Simulation summary

three-coordinated Si defect (2 × Si, 1 × O neighbors) near the interface of Si(001) with HfSiO4 (0.7 Å into the Si from interface 1, the upper (001) face of Si against HfSiO4, total charge -1, reaction: Si-H + H in a bond of the channel → bare Si + H2) was studied in HISS + transition-state theory with a kT/h prefactor (remark: one path at one site in one model; the bonds that change differ from those named; the reactants have a lower arrangement; the same calculation in HSE06 missed its lab check), where its log10(k_forward [s⁻¹]), ZPE included, at 125 °C equals 0.1 and its log10(k_forward [s⁻¹]), ZPE included, at 400 °C equals 5.6.
Within RPBE + transition-state theory with a kT/h prefactor, an O vacancy near the interface of SiO2 on Si0.5Ge0.5(001) strained to Si (2.0 Å into the amorphous SiO2 from interface 1, total charge 0, reaction: Si-Si + H2 → Si-H + H-Si) (remark: one path at one site in one model; may include a change elsewhere in the stack; not checked against measurements) is found to have a log10(k_forward [s⁻¹]), ZPE included, at 125 °C of -10.9, a log10(k_forward [s⁻¹]), ZPE included, at 400 °C of -0.9, a decadic logarithm of the ZPVE-corrected rate constant of the reverse reaction in s⁻¹ at 125 °C of -12.3 and a decadic logarithm of the ZPVE-corrected rate constant of the reverse reaction in s⁻¹ at 400 °C of -1.8.
a Si dangling bond back-bonded to three O atoms near the SiO2/Si(110) interface (4.3 Å into the amorphous SiO2 from interface 2, total charge 0, reaction: Si-H + HF → Si-F + H2) was studied in RPBE + transition-state theory with a kT/h prefactor (remark: one path at one site in one model; the reactants have a lower arrangement; not checked against measurements), where its log10(k_forward [s⁻¹]), ZPE included, at 125 °C equals -0.5 and its log10(k_forward [s⁻¹]), ZPE included, at 400 °C equals 5.2.